Q: What does DFT-r2SCAN give for NiGe4 (space group P3_121)?
A: The formation enthalpy is 0.10 eV per atom.

Q: What does DFT-r2SCAN give for Sc3RuCoAl3Ga (space group Pm) (Pm configuration, 33% heteroatomic pairs)?
A: The formation enthalpy is -0.56 eV per atom.

Task: estimate the optB88-vdW result for Ge3In2Te6 (space group R-3m) (remark: doubtful: it includes the strain energy of another functional's geometry).
Answer: formation enthalpy -0.16 eV per atom

Q: What does DFT-r2SCAN give for HfRuI6 (space group P-31m) (remark: doubtful: it includes the strain energy of another functional's geometry)?
A: The formation enthalpy is -0.89 eV per atom.